DFT results

Calculations on ScHf2C3(10-10) (space group P-3m1) (slab thickness = 11.3 Å) with PBEsol yield an average nearest-neighbor distance ⟨d_NN⟩ of 2.198 Å, a separation of the film's two opposite outermost atomic planes of 10.00 Å and a separation of the closest pair of atoms of 2.104 Å.
With PBE+D3(BJ), we obtain for an ultrathin sheet of NbWN2I2 (space group Cm) (1L nanosheet) (remark: doubtful: the cells may differ in a second way, such as a distortion that only some of them made, so their differences needn't come from the stated change) an average nearest-neighbor distance ⟨d_NN⟩ of 2.311 Å, a thickness d from the bottommost to the topmost atom of 5.411 Å, a unit cell dimension a of 3.275 Å and a unit-cell parameter b of 5.069 Å.
With rev-vdW-DF2, we obtain for an ultrathin sheet of SnBiSbTe4 (space group R3m) (1L nanosheet) an average nearest-neighbor distance ⟨d_NN⟩ of 3.090 Å, a thickness d from the bottommost to the topmost atom of 11.22 Å and a unit cell dimension a of 4.381 Å.
Calculations on AgCuAl(100) (space group Imm2) (slab thickness = 6.0 Å) with r2SCAN yield an average nearest-neighbor distance ⟨d_NN⟩ of 2.530 Å, a separation of the film's two opposite outermost atomic planes of 4.501 Å and a separation of the closest pair of atoms of 2.429 Å.
With PBE, we obtain for Ga2Al3P2As3(100) (space group Imm2) (slab thickness = 4.0 Å) an average nearest-neighbor distance ⟨d_NN⟩ of 2.352 Å, a separation of the film's two opposite outermost atomic planes of 2.747 Å and a separation of the closest pair of atoms of 2.303 Å.
Calculations on CuBiOTe(100) (space group P4/nmm) (slab thickness = 6.0 Å) with PBEsol yield an average nearest-neighbor distance ⟨d_NN⟩ of 2.355 Å, a separation of the film's two opposite outermost atomic planes of 4.458 Å and a separation of the closest pair of atoms of 2.155 Å.
With r2SCAN, we obtain for dhcp Al(0001) (space group P6_3/mmc) (slab thickness = 11.6 Å) an average nearest-neighbor distance ⟨d_NN⟩ of 2.822 Å, a separation of the film's two opposite outermost atomic planes of 9.409 Å and a separation of the closest pair of atoms of 2.822 Å.
With PBEsol, we obtain for Nb2AsP(100) (space group Pmm2) (slab thickness = 11.8 Å) an average nearest-neighbor distance ⟨d_NN⟩ of 2.513 Å, a separation of the film's two opposite outermost atomic planes of 10.37 Å and a separation of the closest pair of atoms of 2.365 Å.
Calculations on TaNbSb2(010) (space group Imm2) (slab thickness = 7.5 Å) with PBE yield an average nearest-neighbor distance ⟨d_NN⟩ of 2.780 Å, a separation of the film's two opposite outermost atomic planes of 6.127 Å and a separation of the closest pair of atoms of 2.647 Å.
Calculations on Hg2SSe(11-20) (space group P3m1) (slab thickness = 8.5 Å) with PBEsol yield an average nearest-neighbor distance ⟨d_NN⟩ of 2.516 Å, a separation of the film's two opposite outermost atomic planes of 6.998 Å and a separation of the closest pair of atoms of 2.477 Å.
With PBE, we obtain for rutile VO2(100) (slab thickness = 9.2 Å) an average nearest-neighbor distance ⟨d_NN⟩ of 1.838 Å, a separation of the film's two opposite outermost atomic planes of 8.831 Å and a separation of the closest pair of atoms of 1.750 Å.
Calculations on LiMgPtSn(110) (space group F-43m) (slab thickness = 9.1 Å) with PBEsol yield an average nearest-neighbor distance ⟨d_NN⟩ of 2.700 Å, a separation of the film's two opposite outermost atomic planes of 8.850 Å and a separation of the closest pair of atoms of 2.587 Å.